{"compound": "gaseous TiH(iPr)3", "system": "name: hydridotriisopropyltitanium", "method": "binary-encounter-Bethe (BEB) theory on G0W0 levels//ωB97X-D3(BJ)", "remark": "not checked against measurements", "total ionisation cross section σ_ion for 70 eV electrons [Å²]": 32.7, "total ionisation cross section σ_ion for 100 eV electrons [Å²]": 31.6, "total ionisation cross section σ_ion for 200 eV electrons [Å²]": 24.7, "total ionisation cross section σ_ion for 500 eV electrons [Å²]": 14.3, "total ionisation cross section σ_ion for 1000 eV electrons [Å²]": 8.65}
{"compound": "gaseous Me2SO", "system": "name: dimethyl sulfoxide", "method": "binary-encounter-Bethe (BEB) theory on G0W0 levels//ωB97X-D3(BJ)", "remark": "not checked against measurements", "total ionisation cross section σ_ion for 70 eV electrons [Å²]": 11.3, "total ionisation cross section σ_ion for 100 eV electrons [Å²]": 11.1, "total ionisation cross section σ_ion for 200 eV electrons [Å²]": 8.86, "total ionisation cross section σ_ion for 500 eV electrons [Å²]": 5.23, "total ionisation cross section σ_ion for 1000 eV electrons [Å²]": 3.17}
{"compound": "gaseous BHF", "system": "name: fluorohydridoboron", "method": "binary-encounter-Bethe (BEB) theory on G0W0 levels//ωB97X-D3(BJ)", "remark": "not checked against measurements", "total ionisation cross section σ_ion for 70 eV electrons [Å²]": 3.32, "total ionisation cross section σ_ion for 100 eV electrons [Å²]": 3.36, "total ionisation cross section σ_ion for 200 eV electrons [Å²]": 2.85, "total ionisation cross section σ_ion for 500 eV electrons [Å²]": 1.78, "total ionisation cross section σ_ion for 1000 eV electrons [Å²]": 1.11}
{"compound": "gaseous Pt(CO)2(PH3)", "system": "name: dicarbonyl(phosphine)platinum", "method": "binary-encounter-Bethe (BEB) theory on G0W0 levels//ωB97X-D3(BJ)", "remark": "not checked against measurements", "total ionisation cross section σ_ion for 70 eV electrons [Å²]": 18.3, "total ionisation cross section σ_ion for 100 eV electrons [Å²]": 17.9, "total ionisation cross section σ_ion for 200 eV electrons [Å²]": 14.4, "total ionisation cross section σ_ion for 500 eV electrons [Å²]": 8.63, "total ionisation cross section σ_ion for 1000 eV electrons [Å²]": 5.27}
{"compound": "gaseous ReBr5", "system": "name: rhenium pentabromide", "method": "binary-encounter-Bethe (BEB) theory on G0W0 levels//ωB97X-D3(BJ)", "remark": "not checked against measurements", "total ionisation cross section σ_ion for 70 eV electrons [Å²]": 27.1, "total ionisation cross section σ_ion for 100 eV electrons [Å²]": 25.3, "total ionisation cross section σ_ion for 200 eV electrons [Å²]": 19.0, "total ionisation cross section σ_ion for 500 eV electrons [Å²]": 10.7, "total ionisation cross section σ_ion for 1000 eV electrons [Å²]": 6.35}
{"compound": "gaseous RuS2", "system": "name: ruthenium disulfide", "method": "binary-encounter-Bethe (BEB) theory on G0W0 levels//ωB97X-D3(BJ)", "remark": "not checked against measurements; a ground state's spin is unsure", "total ionisation cross section σ_ion for 70 eV electrons [Å²]": 13.8, "total ionisation cross section σ_ion for 100 eV electrons [Å²]": 13.1, "total ionisation cross section σ_ion for 200 eV electrons [Å²]": 10.1, "total ionisation cross section σ_ion for 500 eV electrons [Å²]": 5.79, "total ionisation cross section σ_ion for 1000 eV electrons [Å²]": 3.48}
{"compound": "gaseous GaMe3(NCMe)", "system": "name: (acetonitrile)trimethylgallium", "method": "binary-encounter-Bethe (BEB) theory on G0W0 levels//ωB97X-D3(BJ)", "remark": "not checked against measurements", "total ionisation cross section σ_ion for 70 eV electrons [Å²]": 20.4, "total ionisation cross section σ_ion for 100 eV electrons [Å²]": 19.8, "total ionisation cross section σ_ion for 200 eV electrons [Å²]": 15.8, "total ionisation cross section σ_ion for 500 eV electrons [Å²]": 9.48, "total ionisation cross section σ_ion for 1000 eV electrons [Å²]": 5.85}
{"compound": "gaseous SnCl3(NEtMe)", "system": "name: trichloro(ethylmethylamido)tin", "method": "binary-encounter-Bethe (BEB) theory on G0W0 levels//ωB97X-D3(BJ)", "remark": "not checked against measurements", "total ionisation cross section σ_ion for 70 eV electrons [Å²]": 24.5, "total ionisation cross section σ_ion for 100 eV electrons [Å²]": 23.5, "total ionisation cross section σ_ion for 200 eV electrons [Å²]": 18.3, "total ionisation cross section σ_ion for 500 eV electrons [Å²]": 10.5, "total ionisation cross section σ_ion for 1000 eV electrons [Å²]": 6.30}